Formula	System	Functional	Remark	Core-level Ga 2p binding-energy shift (relative to its element's mean in the defect-free film) [eV]
amorphous InGaZnO4 generated with a cooling rate of 270 K/ps	Ga atom (neighbours O at 1.80, 1.83 and 1.90 Å; H at 1.58 Å; nearest metal In at 2.95 Å; 1.58 Å from the defect) at an O vacancy holding one H (charge +1; as H on metal; the missing O was bonded to 2 In and 1 Ga; nearest metals Ga at 1.9 Å, In at 2.1 Å, In at 2.5 Å, Ga at 3.5 Å and In at 3.5 Å)	r²SCAN ΔSCF	not checked against measurements; a learned potential made the glass; without the cell's charged background, about 0.2 eV higher per unit of positive charge	0.12